Calculated properties

## bare TiN(100), reaction Mo(PhEt)2 → C16H19Mo* + H* (by C-H scission, with the H going to the surface's N; Mo(PhEt)2 = bis(ethylbenzene)molybdenum), 1.16 nm² cell
r²SCAN+rVV10 results
remark: crowded by its periodic images
H-N distance at the transition state (a bond that the reaction forms): 1.25 Å
C-H distance at the transition state (a bond that the reaction breaks): 1.49 Å
lower bound on the transition state's imaginary frequency: 1175 cm-1

## β-phase Si3N4(0001) with surface group densities of 6.0 nm⁻² (NH2) and 6.0 nm⁻² (NH), reaction N-SiH(NMe2)2* + H → N-SiH(NMe2)* + HNMe2 (ligand's removal by a hydrogen atom; following N-H* + SiH(NMe2)3 → N-SiH(NMe2)2* + HNMe2; the grafted Si is bonded to one NH of the surface), 1.50 nm² slab cell
r²SCAN+rVV10 results
remark: the saddle covers only part of the step
H-N distance at the transition state (a bond that the reaction forms): 1.33 Å
Si-N distance at the transition state (a bond that the reaction breaks): 1.81 Å
lower bound on the transition state's imaginary frequency: 1002 cm-1

## hydroxylated HfO2 (monoclinic) (001), 7.6 bridging OH/nm^2, reaction O-H* + (O)2Hf(NMe2)2* → (O)3Hf(NMe2)* + HNMe2 (later ligand exchange; following O-H* + Hf(NMe2)4 → O-Hf(NMe2)3* + HNMe2 and then O-H* + O-Hf(NMe2)3* → (O)2Hf(NMe2)2* + HNMe2; the grafted Hf is bonded to three O of the surface), 1.06 nm² slab cell
r²SCAN+rVV10 results
H-N distance at the transition state (a bond that the reaction forms): 1.53 Å
Hf-O distance at the transition state (a bond that the reaction forms): 2.12 Å
O-H distance at the transition state (a bond that the reaction breaks): 1.09 Å
Hf-N distance at the transition state (a bond that the reaction breaks, shorter of two): 2.21 Å
Hf-N distance at the transition state (a bond that the reaction breaks, longer of two): 4.45 Å
lower bound on the transition state's imaginary frequency: 465 cm-1

## amorphous Al2O3 with 7.2 OH per nm², reaction C2H2N3* + H2 → triazole + H* at a full inhibitor layer of 1,2,4-triazole (bound by triazole + OH* → C2H2N3* + H2O; 2.7 per nm²), 1.11 nm² cell
r²SCAN+rVV10 results
remark: one patch of a glass that a learned potential made; the slab has a lower form
H-N distance at the transition state (a bond that the reaction forms): 1.20 Å
H-Al distance at the transition state (a bond that the reaction forms): 1.77 Å
H-H distance at the transition state (a bond that the reaction breaks): 1.19 Å
N-Al distance at the transition state (a bond that the reaction breaks, shorter of two): 1.99 Å
N-Al distance at the transition state (a bond that the reaction breaks, longer of two): 2.61 Å
lower bound on the transition state's imaginary frequency: 860 cm-1